Calculated properties

r2SCAN predicts that Na2MgIBr3 (Immm) (1.5 GPa) has a unit-cell parameter a of 5.161 Å, a cell parameter along the b axis of 5.678 Å, a c-axis length of 14.54 Å, a ρ_calc of 3.404 g cm⁻³, a mean distance to the closest neighbouring atom of 2.654 Å and an average distance from the Na site to its 9 nearest neighbors of 3.520 Å.
r²SCAN+D3(BJ) gives In3GaS4 (Cm) (-1% (100) biaxial strain) a unit-cell parameter a of 16.34 Å, a cell parameter along the b axis of 3.753 Å, a c-axis length of 6.531 Å, a ρ_calc of 4.539 g cm⁻³, a mean distance to the closest neighbouring atom of 2.436 Å and a distance from indium to the closest atom in its first coordination shell of 2.483 Å.
r²SCAN+D3(BJ) gives C4H10N2O4 (P21/c) a unit-cell parameter a of 3.598 Å, a cell parameter along the b axis of 7.992 Å, a c-axis length of 11.35 Å, a ρ_calc of 1.530 g cm⁻³, a mean distance to the closest neighbouring atom of 1.112 Å and an angle β between the conventional lattice vectors a and c of 93.45 degrees.
r2SCAN gives Cs5HF4 (C2/m) a unit-cell parameter a of 14.24 Å, a cell parameter along the b axis of 4.287 Å, a c-axis length of 10.53 Å, a ρ_calc of 4.405 g cm⁻³, a mean distance to the closest neighbouring atom of 3.014 Å and an angle β between the conventional lattice vectors a and c of 119.6 degrees.
PBEsol predicts that BaSrZr2O6 (Amm2) has a unit-cell parameter a of 8.309 Å, a cell parameter along the b axis of 5.877 Å, a c-axis length of 5.894 Å, a ρ_calc of 5.808 g cm⁻³, a mean distance to the closest neighbouring atom of 2.208 Å and a distance from barium to the closest atom in its first coordination shell of 2.882 Å.
PBEsol gives Y2AuAg3 (P4mm) a unit-cell parameter a of 3.682 Å, a c-axis length of 9.041 Å, a ρ_calc of 9.464 g cm⁻³ and a mean distance to the closest neighbouring atom of 2.960 Å.
PBEsol predicts that YFeB (P4/nmm) (+3% (001) biaxial strain) has a unit-cell parameter a of 3.631 Å, a c-axis length of 7.298 Å, a ρ_calc of 5.369 g cm⁻³, a mean distance to the closest neighbouring atom of 2.279 Å and a strain perpendicular to the (001) plane of -2.851 %.
r2SCAN predicts that Ge3Si4C3 (Cm) (at 16 GPa) (remark: doubtful: the k-mesh, or the interpolation on it, may be too coarse) has a unit-cell parameter a of 18.67 Å, a cell parameter along the b axis of 3.068 Å, a c-axis length of 4.568 Å, a distance from germanium to the closest atom in its first coordination shell of 1.916 Å and a maximum first-shell bond length around germanium of 2.409 Å.
r²SCAN+D3(BJ) predicts that NbW3S5Te3 (P3m1) (+1.5% (0001) biaxial strain) has a unit-cell parameter a of 3.385 Å, a c-axis length of 25.76 Å, a ρ_calc of 7.716 g cm⁻³, a mean distance to the closest neighbouring atom of 2.516 Å, a distance from tungsten to the closest atom in its first coordination shell of 2.428 Å and a maximum first-shell bond length around tungsten of 2.720 Å.
r2SCAN predicts that CuAg2O (C2/m) has a unit-cell parameter a of 4.938 Å, a cell parameter along the b axis of 9.302 Å, a c-axis length of 4.822 Å, a ρ_calc of 8.937 g cm⁻³, a mean distance to the closest neighbouring atom of 2.166 Å and an angle β between the conventional lattice vectors a and c of 97.81 degrees.
r2SCAN predicts that Zn4NiCuGa2 (P4/mmm) has a unit-cell parameter a of 4.682 Å, a c-axis length of 5.071 Å, a ρ_calc of 7.817 g cm⁻³ and a mean distance to the closest neighbouring atom of 2.525 Å.
PBEsol predicts that PuGa (I4/mmm) (uniaxial strain ε = +0.75% along [110]) has a unit-cell parameter a of 6.212 Å, a c-axis length of 8.422 Å, a ρ_calc of 12.83 g cm⁻³, a mean distance to the closest neighbouring atom of 2.843 Å, a distance from gallium to the closest atom in its first coordination shell of 2.636 Å and a maximum first-shell bond length around gallium of 2.636 Å.